Computed values

Compound	System	Functional	Remark	Result
Ir_Al defect 4.2 Å beneath the Al/Ni-terminated (110) surface of NiAl	-	rev-vdW-DF2	-	height of the iridium atom over the uppermost atoms of the pristine surface -4.16 angstrom; displacement Δr of Ir from its nominal lattice site 0.01 angstrom; shortest Ir–Ni distance 2.61 angstrom; shortest Ir–Al distance 2.76 angstrom; Bader charge of the iridium atom -1.41 e; largest shift in a host atom's position 0.13 angstrom
single Ir_Si defect 0.6 Å beneath the Si-terminated (111) surface of C54-TiSi$_{2}$	Ir relaxes to an off-site position, axes chosen so that a < b < c	rev-vdW-DF2	the clean surface is partly reconstructed; metastable, as a structure with a displaced host atom lies lower	height of the iridium atom over the uppermost atoms of the pristine surface -1.67 angstrom; displacement Δr of Ir from its nominal lattice site 1.07 angstrom; shortest Ir–Si distance 2.29 angstrom; shortest Ir–Ti distance 2.57 angstrom; Bader charge of the iridium atom -2.14 e; largest shift in a host atom's position 0.36 angstrom
Ir in place of one Al atom 4.9 Å below the Al/Sc-terminated Al3Sc(111) surface	-	rev-vdW-DF2	-	height of the iridium atom over the uppermost atoms of the pristine surface -4.93 angstrom; displacement Δr of Ir from its nominal lattice site 0.04 angstrom; shortest Ir–Al distance 2.76 angstrom; shortest Ir–Sc distance 2.92 angstrom; Bader charge of the iridium atom -3.02 e; largest shift in a host atom's position 0.17 angstrom
Ir in place of one W atom 2.2 Å below the W(110) surface	-	rev-vdW-DF2	-	height of the iridium atom over the uppermost atoms of the pristine surface -2.24 angstrom; displacement Δr of Ir from its nominal lattice site 0.08 angstrom; shortest Ir–W distance 2.73 angstrom; Bader charge of the iridium atom -1.08 e; largest shift in a host atom's position 0.07 angstrom